Calculated properties

Task: estimate the r²SCAN result for La2Pt2Cd (space group C2/m).
Answer: calculated band gap 0.00 eV

Q: What does HSE give for InB3N2As2 (space group P3m1)?
A: The calculated band gap is 0.00 eV.

Task: estimate the DSH result for KAlO2 (space group C2).
Answer: calculated band gap 8.05 eV

Q: What does B3LYP give for MoN2 (space group P63/mmc) (at 5 GPa)?
A: The calculated band gap is 2.07 eV.

Q: What does HSE give for Ba1 O3 (space group #41)?
A: The calculated band gap is 4.30 eV.

Q: What does optB88-vdW give for F6 Mg1 Si1 (space group #225)?
A: The calculated band gap is 7.19 eV.

Task: estimate the HSE result for ordered Sc0.2Ga0.4Al0.4N (space group #160) (-1% biaxial strain parallel to (0001)).
Answer: calculated band gap 3.86 eV

Q: What does GGA-PBEsol give for N1 Sc2 (space group #186) ((11-20) in-plane biaxial strain of +3.6%, no out-of-plane cell relaxation)?
A: The calculated band gap is 0.00 eV.